DFT results

| Formula | Space group | System | Method | Net magnetic moment [μB/atom] |
|---|---|---|---|---|
| CrPd4Au3 | I4/mmm | spins ferromagnetic | DFT-PBEsol | 0.42 |
| BaCuMnTe3 | P21/m | - | vdW-DF | 0.67 |